DFT results

[r2SCAN] Cu2ScLuSi2 (space group P-6m2): volume per atom = 16 A^3/atom
[PBE] W2NaCN2 (space group P63/mmc): volume per atom = 11 A^3/atom